Simulation summary

Compound; Space group; System; Functional; ¹⁷O NQCC [MHz]; Spin-up minus spin-down electron count in the atom's Voronoi cell [electrons]
monoclinic HfO2; P21/c; Os on Hf's site, charge -1, spin 1/2, about C1 symmetry, nucleus: O with 3 Hf at 2.07 to 2.12 Å, 2.69 Å from the atom with the most spin; r2SCAN on HSE06 geometries; 1.31; 0.054